r2SCAN run on (0001)-oriented hexagonal KV3S6 surface (P-62m, hexagonal), same facet, different termination (remark: may be polar) finished: surface energy per unit area = 0.47 J m-2
r2SCAN run on (001)-oriented orthorhombic Na2CuBeAl3Si2 surface (Imm2, orthorhombic) finished: surface energy per unit area = 0.28 J m-2